Calculated properties

Formula & Symmetry & Theory & Result \\
\hline
stannite Ag2CdGeSe4 & I-42m & r²SCAN+rVV10 & density of states effective mass for electrons 0.064 mₑ; conduction-band effective DOS at 300 K 4.1e+17 cm^-3; energy difference between the first and second conduction bands 2.13 eV; effective hole mass 0.71 mₑ; m$_h$* (DOS) 1.4 mₑ; VB effective density of states at 300 K 4.2e+19 cm^-3 \\
Y$_2$MnRuSi$_2$ & #115 & r²SCAN & V$_{zz}$ at the Y nucleus -2.97 ×10²¹ V/m²; electric field gradient asymmetry η at the yttrium nucleus 0.41; V$_{zz}$ at the Mn nucleus 1.65 ×10²¹ V/m²; electric field gradient asymmetry η at the manganese nucleus 0.00; magnitude of the Mn quadrupole coupling constant 13.2 MHz; highest Mn NQR frequency 3.95 MHz \\
LaPtAu & C2/m & r²SCAN & modulus of rigidity 21.1 GPa; Young's modulus E 59.3 GPa; Poisson's ratio (μ) 0.40; ρ 12.9 g/cc; bulk modulus B 100 GPa; elastic anisotropy (universal index) 1.6 \\
HfCuGaGe & #129 & r²SCAN & Fermi-level density of states 0.42 per eV per atom \\
MgMn2AsO4 & C2/c & HSE06 & calculated band gap 0.12 eV \\
Ti$_3$VPt$_{12}$ & #123 & r²SCAN & modulus of rigidity 115 GPa; Young's modulus E 300 GPa; Poisson's ratio (μ) 0.30; ρ 17.5 g/cc; bulk modulus B 254 GPa; elastic anisotropy (universal index) 0.41 \\
LiInCr4S8 & F-43m & r²SCAN shifted to the HSE06 gap & long-wavelength refractive index 2.75; clamped-ion dielectric permittivity ε(∞) 7.59; refractive index at 589 nm 3.24; lowest photon energy with direct absorption coefficient α$_{dir}$ ≥ 1 μm⁻¹ 2.04 eV; calculated E$_{onset}$ − E$_g$ 0.38 eV; lowest photon energy with direct absorption coefficient α$_{dir}$ ≥ 10 μm⁻¹ 2.39 eV \\
Ti4CoRh3 & P4/mmm & r²SCAN & saturation magnetization 0.072 T; spin polarization at E$_F$ 17 % \\